First-principles data

At the PBE0@PBE level, a two-dimensional structure of BiInSe3 (bismuth indium selenide) [P2_1/m] (thickness 1 layer) shows a CBM depth below vacuum of 4.64 eV.

According to PBE+D3, the (0001) surface of GaAlO3 [R-3] (13.4 Å film) has a CBM depth below vacuum of 3.14 eV.

According to DFT (LDA), a film, in (110) orientation, of PbSnTe2 (lead tin telluride) (parent-cubic {100} orientation, thickness of about 10 Å, with replacement of the outermost tin by germanium) has a CBM depth below vacuum of 4.42 eV.

According to DFT-PBE, a (110) film of InSb (about 9 Å thick, with Bi for the outermost Sb) has a CBM depth below vacuum of 3.65 eV.

According to DFT-r2SCAN, the (11-20) surface plane of GaAl3As4 (gallium aluminum arsenide) [P-3m1] (5.6 Å thick) has a CBM depth below vacuum of 5.23 eV.

According to DFT-PBE, the (010) surface plane of Sc2InAlN4 (scandium indium aluminum nitride) [C2/m] (7.9 Å thick) has a CBM depth below vacuum of 3.38 eV.

At the PBE+D3 level, a sheet of 4H-SnS2 [P63mc] (4 layers) (remark: doubtful) shows a CBM depth below vacuum of 5.37 eV. In experiments on SnS2 (P-3m1), the electron affinity is 4.16 eV (single crystal, 300 K, slight surface contamination, possible band bending, XPS and IPES).

According to HSE06@PBE, the (010) surface plane of In2GaAlN4 (indium gallium aluminum nitride) [Cm] (6.7 Å thick) has a CBM depth below vacuum of 4.28 eV.

According to DFT-HSE06, the (100) surface plane of Mg3SSeTe [Imm2] (8.5 Å thick) has a CBM depth below vacuum of 3.09 eV.

According to DFT-HSE06, a sheet of WSSe [R3m] (1 layer) (remark: doubtful) has a CBM depth below vacuum of 3.80 eV.

According to DFT-PBE, the (100) surface plane of TaVO5 (tantalum vanadium oxide) [Pmn2_1] (3.8 Å thick) has a CBM depth below vacuum of 4.72 eV.

According to rVV10, a two-dimensional structure of Bi4S3Se3 [Pm] (number of layers: 2) (remark: doubtful) has a CBM depth below vacuum of 4.49 eV.

According to SCAN, the (10-10) surface plane of greenockite (CdS) (14.3 Å thick) has a CBM depth below vacuum of 4.50 eV. As measured, CdS (P63mc) has an electron affinity of 4.5 eV (n-type).

At the DFT-HSE06 level, the (10-10) surface of wurtzite InN [P63mc] (6.1 Å film) shows a CBM depth below vacuum of 4.37 eV. Measurements on InN (P63mc) find an electron affinity of 5.8 eV (approximate).

According to DFT-PBE, the (11-20) surface plane of CdInAlO4 (cadmium indium aluminum oxide) [R3m] (5.0 Å thick) has a CBM depth below vacuum of 4.72 eV.

At the HSE06@PBE level, the (11-20) surface plane of GaAl2P3 (gallium aluminum phosphide) [P3m1] (5.8 Å thick) shows a CBM depth below vacuum of 4.92 eV.

According to optB86b-vdW, a two-dimensional structure of HfZr2S6 (hafnium zirconium sulfide) [C2/m] (thickness 1 layer) has a CBM depth below vacuum of 5.40 eV.

According to DFT (LDA), a two-dimensional structure of TiSSe [P6_3mc] (number of layers: 4) (remark: doubtful) has a CBM depth below vacuum of 6.07 eV.

At the DFT-PBEsol level, the (11-20) surface plane of ScInN2 (scandium indium nitride) [R-3m] (6.5 Å thick) shows a CBM depth below vacuum of 3.94 eV.

At the DFT-PBEsol level, the (11-20) surface plane of GaAl3N4 (gallium aluminum nitride) [P3m1] (4.7 Å thick) shows a CBM depth below vacuum of 3.65 eV.

At the DFT-PBEsol level, the (001) surface plane of rock-salt PbTe (19.3 Å thick) shows a CBM depth below vacuum of 3.72 eV. In the lab, PbTe (cubic, Fm-3m) shows an electron affinity of 4.6 eV (298 K).

At the DFT-HSE06 level, a sheet of ZrPI [P3m1] (1 layer) (remark: doubtful) shows a CBM depth below vacuum of 4.68 eV.

According to DFT (LDA), the (100) surface plane of GaNO4 [I-4] (4.5 Å thick) has a CBM depth below vacuum of 4.90 eV.

According to PBE+D3(BJ), the (110) surface of diamond-cubic Ge [Fd-3m] (16.1 Å film, hydrogen-capped) has a CBM depth below vacuum of 3.87 eV.

According to PBE+D3(BJ), a two-dimensional structure of alpha-GaGeTe (thickness 1 layer) has a CBM depth below vacuum of 4.10 eV.

According to RPBE, the (010) surface plane of Sc2TiSiO7 [Cm] (13.2 Å thick) has a CBM depth below vacuum of 2.26 eV.

At the PBE+D3(BJ) level, the (010) surface plane of InGa2AlP4 (indium gallium aluminum phosphide) [Cm] (9.9 Å thick) shows a CBM depth below vacuum of 4.29 eV.

At the PW91 level, the (110) surface plane of zinc-blende GaSb [F-43m] (11.0 Å thick) shows a CBM depth below vacuum of 3.92 eV. As measured, it has an electron affinity of 4.06 eV (single crystal, (110) face, photoelectric threshold minus gap).

According to PBE+D3(BJ), a two-dimensional structure of GeAsSe [Pnna] (number of layers: 3) has a CBM depth below vacuum of 3.96 eV.

At the DFT (LDA) level, the (0001) surface plane of InGaO3 (indium gallium oxide) [R-3] (14.0 Å thick) shows a CBM depth below vacuum of 4.58 eV.

At the DFT (LDA) level, the (101) surface plane of tetragonal InTe (5.5 Å thick) shows a CBM depth below vacuum of 4.44 eV.

At the PBE+D3 level, the (110) surface plane of Cd2SSe [P4/mmm] (5.5 Å thick) shows a CBM depth below vacuum of 4.56 eV.